- α-cristobalite SiO<sub>2</sub>(101) with a single-silanol density of 4.9 nm⁻², reaction Ta-O-H* + SiCl4 → Ta-O-SiCl3* + HCl (next cycle's ligand exchange; following O-H* + TaCl5 → O-TaCl4* + HCl and then O-TaCl4* + H2O → O-TaCl3(OH)* + HCl and then O-TaCl3(OH)* + H2O → O-TaCl2(OH)2* + HCl and then O-TaCl2(OH)2* + H2O → O-TaCl(OH)3* + HCl and then O-TaCl(OH)3* + H2O → O-Ta(OH)4* + HCl; the grafted Ta is bonded to one O and one OH of the surface), 1.63 nm² cell: rev-vdW-DF2//r2SCAN+rVV10 (remark: not checked against measurements) E(pre-reaction complex) − E(surface) − E(gas-phase reactant) -0.50 eV, overall reaction energy ΔE (isolated reactants → isolated products) -0.35 eV, ΔE<sub>rxn</sub> (separated reactants → separated products, best site found) -0.62 eV, E(adsorbed products before desorption) − E(separated reactants) -0.66 eV, desorption energy of the gaseous byproduct 0.31 eV
- Rh in Fm-3m, cubic, in compression along [110], other stresses relaxed: r2SCAN (remark: past the first instability in r2SCAN) stiffness of the softest long-wavelength acoustic mode at 12% compressive strain 36.9 GPa, stiffness of the softest long-wavelength acoustic mode at 17.3% compressive strain -95.9 GPa
- a-In–Ga–Zn–O with cation ratio In:Ga:Zn = 1:2:1, Ga atom (bonded to 4 O at 1.83 to 1.88 Å), defect-free, quenched sample 5: HSE06 on r2SCAN geometries (remark: such values missed their lab check; a learned potential made the glass) nuclear quadrupole coupling constant C_Q of ⁷¹Ga 18.0 MHz
- α-Al<sub>2</sub>O<sub>3</sub>(1-102) (hydroxylated, terminal OH: 4.1 nm⁻², bridging OH: 4.1 nm⁻²), band of the Al-O stretch of OH bonded to Al (5 modes per cell), 1.2 nm² cell: r2SCAN+rVV10 (remark: such values missed their lab check in r2SCAN+rVV10) ω<sub>harm</sub> (intensity-weighted mean) 686 cm⁻¹, harmonic frequency with H replaced by D 679 cm⁻¹